DFT results

Compound & Space group & Theory & Calculated least direct gap [eV] & Calculated band gap with spin-orbit coupling [eV] \\
\hline
Ba$_{2}$GeSb$_{4}$S$_{10}$ & P4$_{2}$/mbc, tetragonal & HSE06 & 1.85 & 1.84 \\